DFT results

compound; space group; theory; electronic density of states near the Fermi level (within about 0.2 eV) [states/eV per atom]; mean carrier speed at the Fermi energy [10⁵ m/s]
orthorhombic AlInAsN; Pmm2; PBE; 0.275; 7.157